Simulation summary

optB88-vdW predicts that trigonal V3MnGa2C2 in #156 has a density of states within about 0.4 eV of the Fermi level of 0.619 states/eV per atom, a spin polarisation near the Fermi level of 3.58 % and a largest spin moment on one atom of 2.300 μB.
r2SCAN meta-GGA predicts that orthorhombic Au3RuF7 in #44 has a density of states within about 0.4 eV of the Fermi level of 0.408 states/eV per atom, a spin polarisation near the Fermi level of -33.68 % and a largest spin moment on one atom of 1.860 μB.
HSE06 hybrid DFT gives orthorhombic Au3AgIn3Sn2 in #20 a density of states within about 0.4 eV of the Fermi level of 0.325 states/eV per atom.
r2SCAN meta-GGA gives rhombohedral In2Tl2Al3Bi7 in #160 a density of states within about 0.4 eV of the Fermi level of 0.119 states/eV per atom.
HSE12s gives monoclinic Fe2CoMn3 in #10 (at p = 4 GPa) a density of states within about 0.4 eV of the Fermi level of 0.325 states/eV per atom and a largest spin moment on one atom of 3.850 μB.
SCAN predicts that trigonal Ga3Al3N4As2 in #156 has a density of states within about 0.4 eV of the Fermi level of 0.111 states/eV per atom.
AM05 predicts that orthorhombic Cu12Ga3Ge in #42 ((100) plane strained biaxially by +1%) has a density of states within about 0.4 eV of the Fermi level of 0.299 states/eV per atom.
r2SCAN+SOC predicts that orthorhombic Pt2GeSn in #51 has a density of states within about 0.4 eV of the Fermi level of 0.382 states/eV per atom.